Computed values

a mean-field microkinetic model on RPBE//rev-vdW-DF2 (worse than guessing on published processes) run on thermal ALD of TiSi2 on Si-terminated C54-TiSi2(111) from Ti(CH3)Cl3, then SiHCl3, then H2, doses: 10 Pa for 2 s then 100 Pa for 10 s then 100 Pa for 10 s, with 5 s purges (remark: this model missed its lab check; the model has no sink for the precursor's carbon, so any that stays limits growth; saturation is unsure, as dense layers rebuild the surface; no growth of TiSi2; that may be false, as this functional puts deposition too far uphill; not yet steady) finished: net growth per cycle (GPC) of Si at 300 °C = -0.0081 atoms/nm², net growth per cycle (GPC) of Ti at 300 °C = 0.00 atoms/nm², net growth per cycle (GPC) of Si at 400 °C = 0.00 atoms/nm², net growth per cycle (GPC) of Ti at 400 °C = -0.0095 atoms/nm²
a mean-field microkinetic model on RPBE//rev-vdW-DF2 (worse than guessing on published processes) run on thermal ALD recipe for TaSi2 on silicon-terminated TaSi2(10-12) with Ta(N(CH3)2)5 dosed before SiH3N(CH3)2, doses: 10 Pa for 2 s then 100 Pa for 10 s, with 5 s purges (remark: this model missed its lab check; the model has no sink for the precursor's carbon, so any that stays limits growth; saturation is unsure, as dense layers rebuild the surface; no growth of TaSi2; that may be false, as this functional puts deposition too far uphill) finished: net growth per cycle (GPC) of Si at 100 °C = 0.00 atoms/nm², net growth per cycle (GPC) of Ta at 100 °C = 0.00 atoms/nm², net growth per cycle (GPC) of Si at 200 °C = 0.00 atoms/nm², net growth per cycle (GPC) of Ta at 200 °C = 0.00 atoms/nm², net growth per cycle (GPC) of Si at 300 °C = 0.00 atoms/nm², net growth per cycle (GPC) of Ta at 300 °C = 0.00 atoms/nm²
a mean-field microkinetic model on RPBE//rev-vdW-DF2 (worse than guessing on published processes) run on thermal-mode ALD of WSi2, step 1 W(C6H6)2, step 2 Si2H6, on the Si-terminated tetragonal WSi2(112) growth surface, doses: 10 Pa for 2 s then 100 Pa for 10 s, with 5 s purges (remark: this model missed its lab check; the model has no sink for the precursor's carbon, so any that stays limits growth; saturation is unsure, as dense layers rebuild the surface; no growth of WSi2; that may be false, as this functional puts deposition too far uphill; not yet steady) finished: net growth per cycle (GPC) of Si at 300 °C = 0.0080 atoms/nm², net growth per cycle (GPC) of W at 300 °C = 0.00 atoms/nm²